Computed values

| crystal | space group | system | theory | remark | E_vac − E_CBM [eV] |
|---|---|---|---|---|---|
| (001) BaNiSi surface | Cmce, no. 64 | 3.8 Å thick film | r2SCAN+rVV10 | - | 3.9 |
| (100) Ag₂Ca₃F₈ surface | P2/m, no. 10 | 20.0 Å thick film | OFR2 | - | 3.5 |
| BSe | Fmm2, no. 42 | isolated sheet, N = 3 layers | HISS | - | 2.7 |
| (110) In₂N₅Sc₂Y surface | I4/mmm, no. 139 | 9.3 Å thick film | vdW-DF3-opt2 | - | 3.9 |
| (010) ordered Hg₀.₅Zn₀.₅Te surface | Pna2₁, no. 33 | 8.9 Å thick film | hybrid DFT (HSE06) | - | 3.6 |
| (112̄0) CuKSe surface | P6₃/mmc, no. 194 | 4.1 Å thick film | HSE12s | - | 1.6 |
| (100) AlIn₂PSb₂ surface | I4̄m2, no. 119 | 6.6 Å thick film | r2SCAN+D4 | - | 4.6 |
| ordered InP₀.₈Sb₀.₂ | - | (010)-cut slab, slab thickness ca. 11 Å, Miller indices {110} referred to the underlying cubic lattice | DFT (PBEsol) | - | 4.2 |
| (101̄0) Al₂O₆PbZr surface | P3̄m1, no. 164 | 6.0 Å thick film | r2SCAN+rVV10 | - | 3.1 |
| (112̄0) Hg₃S₂Se surface | P3m1, no. 156 | 4.2 Å thick film | HSEsol+SOC | - | 4.1 |
| (110) K₃NbSe₂Te₂ surface | Fmm2, no. 42 | 8.1 Å thick film | DFT (PBEsol) | - | 3.7 |
| (100) PdRb₂SSe surface | Cmc2₁, no. 36 | 3.7 Å thick film | DFT (PBEsol) | - | 2.3 |
| (101) Ba₃O₆Y₂ surface | I4/mmm, no. 139 | 8.5 Å thick film | DFT (r2SCAN) | - | 1.0 |
| (101) Al₂O₆Sr₃ surface | I4/mmm, no. 139 | 11.0 Å thick film | DFT (r2SCAN) | - | 1.8 |
| (112̄0) PbSe₂Sn₂Te surface | P3m1, no. 156 | 6.5 Å thick film | MS-B86bl | - | 3.8 |
| (001) KNaO₂Zn surface | C2/c, no. 15 | 6.7 Å thick film | hybrid DFT (HSE06) | - | 1.7 |
| (010) Li₂NbO₃ surface | C2/m, no. 12 | 4.4 Å thick film | BEEF-vdW | - | 2.7 |
| ZnBi2F12 | P-1 | sheet, 2 layers | BEEF-vdW | - | 8.4 |
| (112̄0) AsCuMg surface | P3m1, no. 156 | 4.1 Å thick film | DFT (LDA) | - | 4.2 |
| (001) ordered Zr₀.₅Ti₀.₅O₂ surface | P2₁, no. 4 | 15.3 Å thick film | hybrid DFT (HSE06) | - | 1.3 |
| CaMgGe | Pnma | (001) surface, 16.6 Å film | WC | - | 2.5 |
| (112̄0) ordered Ga₀.₄Al₀.₆P surface | R3m, no. 160 | 7.7 Å thick film | HSEsol | - | 4.1 |
| (010) arsenopyrite-type AsFeSe surface | - | 11.6 Å thick film | DFT (r2SCAN) | - | 4.7 |
| At₄MgSn | C2/m, no. 12 | isolated sheet, 1L | r2SCAN+rVV10 | - | 3.4 |
| (010) AlLaLu₂O₆ surface | Pmn2₁, no. 31 | 11.1 Å thick film | DFT (PBEsol) | - | 1.8 |
| (112̄0) AuBa₂N surface | R3̄m, no. 166 | 10.0 Å thick film | hybrid DFT (HSE06) | - | 2.0 |
| (112̄0) As₃GaIn₃P surface | P3m1, no. 156 | 10.5 Å thick film | DFT (PBEsol) | - | 4.1 |
| BeTl2SiTe4 | I-42m | (100) surface, 12.5 Å film | DFT (r2SCAN) | - | 4.8 |
| cobaltite (AsCoS) | - | (010) face, 11.0 Å thick film | PBEsol+U | - | 4.8 |
| (010) Na₂PtS₂ surface | Immm, no. 71 | 6.6 Å thick film | r2SCAN+D3(BJ)-ATM | - | 3.2 |
| (100) AuCs₃Ge₄ surface | Pmmn, no. 59 | 10.7 Å thick film | hybrid DFT (HSE06) | - | 2.1 |
| (100) O₆Ti₂V surface | Pnnm, no. 58 | 9.3 Å thick film | hybrid DFT (HSE06) | doubtful: the run may have ended in a false, metastable or unconverged electronic or spin state | 4.4 |